wurtzite gallium(III) nitride, rhenium atom occupying a gallium lattice site (ReGa), charge +1, spin 1/2, about Cs symmetry, nucleus: Ga with 4 N at 1.92 to 2.00 Å, 3.1 Å from the atom with the most spin, mean of 4 alike by HSE06 (remark: the isotropic part lacks core polarization) => principal ⁶⁹Ga hyperfine value (smallest in size) 76.3 MHz, principal ⁶⁹Ga hyperfine value (middle in size) 76.8 MHz, principal ⁶⁹Ga hyperfine value (largest in size) 92.5 MHz